Calculated properties

Q: What does harmonic transition-state theory on rev-vdW-DF2 give for the SiBrCl2(a) → SiBrCl(a) + Cl(a) step on the C49-TiSi2(021) slab terminated by Si (bulk cell with a < c < b) (remark: this method missed its lab check on barriers; the saddle has no imaginary mode on a rigid slab; the barrier may be too low, as DFT didn't follow the whole path)?
A: The log10 of the forward rate constant in s⁻¹ (200 °C) is 8.6, the log10 of the forward rate constant in s⁻¹ (300 °C) is 9.3, the log10 of the forward rate constant in s⁻¹ (400 °C) is 9.8 and the log10 of the backward rate constant in s⁻¹ (300 °C, per site at unit coverages) is 3.8.